Calculated properties

Calculations on MgHfAu2Si2 in P-6m2 with DFT (PBEsol) yield an elastic constant C33 of 168.8 GPa, an elastic constant C44 of 69.91 GPa, a Poisson's ratio (Hill average) of 0.270, a longitudinal speed of sound in a polycrystal of 4.559 km/s, a transverse speed of sound in a polycrystal of 2.558 km/s and an elastic Debye temperature of 329.3 K.

Calculations on CdNiOS in P4/nmm with DFT (r2SCAN) yield an elastic constant C33 of 50.63 GPa, an elastic constant C44 of 9.00 GPa and a Poisson's ratio (Hill average) of 0.335.